Computed values

Crystal  Symmetry  Case  Method  Remark  Result
CoGaSn  I4mm  -  PET-OMat-S (machine-learned potential)  -  lowest optical phonon at the zone centre (negative if imaginary) 56.27 cm⁻¹
TaSiC₂  R3m  -  PET-OMat-S (machine-learned potential)  -  lowest optical phonon at the zone centre (negative if imaginary) 141.7 cm⁻¹
TaNbC₂  R-3m  ε_biax = +1.5% in the (0001) plane  PET-MAD-S 1.6 (machine-learned potential)  -  lowest optical phonon at the zone centre (negative if imaginary) 80.38 cm⁻¹
AuCuCl2  P3m1  -  WC  -  lowest optical phonon at the zone centre (negative if imaginary) -36.87 cm⁻¹
SnSi₃O₈  Immm  -  r²SCAN+D3(BJ)  -  lowest optical phonon at the zone centre (negative if imaginary) 83.96 cm⁻¹; mean electronic relative permittivity 3.468; long-wavelength refractive index (mean over directions) 1.862
LuYO₃  P3m1  -  PBEsol  -  lowest optical phonon at the zone centre (negative if imaginary) 122.7 cm⁻¹; mean electronic relative permittivity 4.441; long-wavelength refractive index (mean over directions) 2.107; birefringence (extraordinary less ordinary index) -0.036
LaLuO₃  P3m1  ε_biax = -1.2% in the (0001) plane  PBE  -  lowest optical phonon at the zone centre (negative if imaginary) 94.15 cm⁻¹
Ca₂H₃NO₆  P-62m  -  r2SCAN  doubtful: two programs disagree under PBEsol  lowest optical phonon at the zone centre (negative if imaginary) 77.65 cm⁻¹
Cu₂NiSn  F-43m  -  PBE  -  lowest optical phonon at the zone centre (negative if imaginary) 139.1 cm⁻¹
calcite CaCO₃  R-3c  -  LDA  -  lowest optical phonon at the zone centre (negative if imaginary) 85.54 cm⁻¹
Ru₇Ni  P4/mmm  -  PET-OMat-S (machine-learned potential)  -  lowest optical phonon at the zone centre (negative if imaginary) -215.9 cm⁻¹
tetragonal TiH₂  -  ε_biax = +0.8% in the (001) plane  PET-OMAD-S (machine-learned potential)  -  lowest optical phonon at the zone centre (negative if imaginary) 1140 cm⁻¹
D022 TaAl₃  -  uniaxial [110] strain of +2%  PBEsol  -  lowest optical phonon at the zone centre (negative if imaginary) 160.9 cm⁻¹
ScIn₂GaO₆  R3  ε_biax = -2.4% in the (0001) plane  PBE  -  lowest optical phonon at the zone centre (negative if imaginary) 129.5 cm⁻¹
Ag₂HgSiTe₄  I-42m  -  PET-OMAD-S (machine-learned potential)  -  lowest optical phonon at the zone centre (negative if imaginary) 21.75 cm⁻¹
ScInN₂  R-3m  P = 4 GPa  PBE  -  lowest optical phonon at the zone centre (negative if imaginary) 132.6 cm⁻¹
AuCuSn₂  P-3m1  -  optB88-vdW  -  lowest optical phonon at the zone centre (negative if imaginary) 79.65 cm⁻¹
TiTaN2  R-3m  -  PBE  -  lowest optical phonon at the zone centre (negative if imaginary) 121.7 cm⁻¹
t-Se  -  uniaxial [1-100] strain of -1.5%  PBE+D3(BJ)  -  lowest optical phonon at the zone centre (negative if imaginary) 126.5 cm⁻¹
GeZrO₄  P-4m2  -  MACE-MPA-0 (machine-learned potential)  -  lowest optical phonon at the zone centre (negative if imaginary) -69.02 cm⁻¹
Ti₄NbN₅  C2/m  -  PET-OMAD-S (machine-learned potential)  -  lowest optical phonon at the zone centre (negative if imaginary) 100.2 cm⁻¹
Li₆O₂ClBr  P4/mmm  uniaxially strained by +3.6% along [001], zero transverse strain  MACE-MPA-0 (machine-learned potential)  -  lowest optical phonon at the zone centre (negative if imaginary) 90.74 cm⁻¹
NiZnSn₂  P-3m1  P = 2.5 GPa  PBEsol  -  lowest optical phonon at the zone centre (negative if imaginary) 127.3 cm⁻¹
EuGeN₂  P3m1  -  SevenNet-l3i5 (machine-learned potential)  doubtful: it relaxed to a cell whose proportions differ from the given one's by over 8%  lowest optical phonon at the zone centre (negative if imaginary) 80.56 cm⁻¹
Cr3Si-type V₃Ge  -  -  PBEsol  -  lowest optical phonon at the zone centre (negative if imaginary) 129.6 cm⁻¹
SnHg₂S₃  Immm  -  PET-MAD-S 1.6 (machine-learned potential)  -  lowest optical phonon at the zone centre (negative if imaginary) -33.45 cm⁻¹
H₂PbMoO₆  R-3  -  PET-OMAD-S (machine-learned potential)  -  lowest optical phonon at the zone centre (negative if imaginary) -1377 cm⁻¹
CuPt-ordered InGaSb2  R3m  at 4 GPa  LDA  -  lowest optical phonon at the zone centre (negative if imaginary) 28.08 cm⁻¹
CaHfO₂S  P4/mmm  -  SevenNet-l3i5 (machine-learned potential)  -  lowest optical phonon at the zone centre (negative if imaginary) -200.4 cm⁻¹
Pb3S2Se  Immm  -  PBEsol  -  lowest optical phonon at the zone centre (negative if imaginary) 31.16 cm⁻¹
Sn₂Si₃Ge₅  I-4m2  -  SevenNet-l3i5 (machine-learned potential)  -  lowest optical phonon at the zone centre (negative if imaginary) 45.54 cm⁻¹
In₂O  Pn-3m  -  PBE  -  lowest optical phonon at the zone centre (negative if imaginary) -87.18 cm⁻¹